DFT results

| compound | symmetry | case | method | remark | work function [eV] |
|---|---|---|---|---|---|
| HfW3C4 | C2/m | (010) surface, 7.8 Å film | r2SCAN | - | 4.15 |
| Sr3Al2Ge2 | Immm | (010) surface, 12.0 Å film | r2SCAN | - | 3.40 |
| Ni2AgCuIn2(11-20) surface | #156 | slab thickness = 6.5 Å | LDA | - | 4.67 |
| Fe3As(0001) surface | #194 | slab thickness = 10.5 Å | r2SCAN | - | 4.45 |
| SrRh2Bi2 | P21/m | (100) surface, 9.6 Å film | PBEsol | - | 3.85 |
| Fe2Pt(001) surface | #141 | slab thickness = 22.6 Å | EV93 | - | 4.18 |
| Mg2Pd4Sn3(001) surface | #12 | slab thickness = 9.1 Å | HSE06 | - | 4.77 |
| Hf2Pd2Au | - | (001) film, about 10 Å thick (on the ordered crystal's own axes), with Cu for the outermost Au | HSE06 | - | 4.07 |
| ZrTiCu | P4/nmm | (100) surface, 7.6 Å film | TM | - | 3.66 |
| CaPtSn | P-62m | (10-10) surface, 6.4 Å film | AM05 | - | 2.15 |
| Ca2MgRh2(100) surface | #127 | slab thickness = 13.9 Å | r2SCAN | - | 2.94 |
| Cr2GaC | R-3m | (11-20) surface, 5.7 Å film | PBEsol | - | 4.20 |
| NbWS2Te2 | Cm | sheet, 2 layers | rVV10 | doubtful | 5.07 |
| TiNi2Cu(110) surface | #123 | slab thickness = 10.7 Å | LDA | - | 4.87 |
| Ca2Rh | I4/mcm | (101) surface, 11.5 Å film | r2SCAN+SOC | - | 2.92 |
| TaAl | I41/amd | (001) surface, 10.7 Å film | PBEsol | - | 4.22 |
| PtTa2S2Se4 | - | sheet | r2SCAN | doubtful | 5.25 |
| Ir3Al4(0001) surface | #166 | slab thickness = 6.7 Å | HSE06 | doubtful | 4.46 |
| V2CAs2 | #166 | free-standing 2D crystal, 1 layer thick | mBEEF | - | 5.31 |
| LaIrSbO(100) surface | #129 | slab thickness = 6.3 Å | r2SCAN | - | 3.53 |
| Ca3Pt2In3(10-10) surface | #189 | slab thickness = 6.4 Å | r2SCAN+SOC | - | 2.99 |
| W6Ag(10-11) surface | #148 | slab thickness = 7.8 Å | r2SCAN | - | 4.30 |
| HfNb2Si2(100) surface | #127 | slab thickness = 10.2 Å | HSE06 | - | 4.06 |
| LuNi | Pnma | (010) surface, 8.0 Å film | PBEsol | - | 3.75 |
| HfTa2Nb2C5(001) surface | #12 | slab thickness = 10.0 Å | r2SCAN | - | 3.73 |
| ZrTiC2(11-20) surface | #166 | slab thickness = 8.0 Å | LDA | - | 4.00 |
| Ni3Al(001) surface | #59 | slab thickness = 8.6 Å | HSEsol | - | 4.89 |
| Ta2CN(11-20) surface | #187 | slab thickness = 8.9 Å | LDA | - | 4.22 |
| Ti2NbAl5 | I4/mmm | (100) surface, 7.8 Å film | PBEsol | - | 4.29 |
| MoReSe4 | #59 | free-standing 2D crystal, 4-layer stack | HISS | - | 4.50 |
| La3RuTe | C2/m | (010) surface, 4.3 Å film | PBEsol | - | 2.53 |
| Ba3Au4(010) surface | #71 | slab thickness = 11.7 Å | r2SCAN | - | 2.53 |